DFT results

monoclinic Ta2ZrMnCs2O6F6 (space group C2/m)
functional: r²SCAN+U+rVV10
shear modulus: 44 GPa
Young's modulus: 110 GPa

hexagonal CdAg4Ba (space group P-6m2), (10-10) face
functional: r2SCAN
surface energy: 0.67 J/m2

tetragonal ordered Hf0.75Ti0.25N (space group I4/mmm)
functional: PBEsol
density: 12.11 g/cm³
energy above competing phases: 33 meV/atom
states at Fermi level: 0.36 per eV per atom

monoclinic Bi2PTe3IBr2 (space group Cm)
functional: rev-vdW-DF2
density: 6.05 g/cm³
energy above competing phases: 46 meV/atom